DFT results

a learned potential, on a structure that the potential relaxed and DFT didn't gives Li5TlB4 in #164 a mean atomic volume of the structure optimised with a machine-learned potential and not with DFT of 13.18 Å^3/atom, a formation energy from a machine-learning potential on its own relaxed structure without DFT relaxation of -0.050 eV/atom and an energy relative to competing phases from a machine-learning potential, on a geometry optimized with the potential but not with DFT of 203 meV/atom. a learned potential, on a structure that the potential relaxed and DFT didn't gives KH3TeO4 in #4 a mean atomic volume of the structure optimised with a machine-learned potential and not with DFT of 13.75 Å^3/atom, a formation energy from a machine-learning potential on its own relaxed structure without DFT relaxation of -1.296 eV/atom and an energy relative to competing phases from a machine-learning potential, on a geometry optimized with the potential but not with DFT of 37 meV/atom.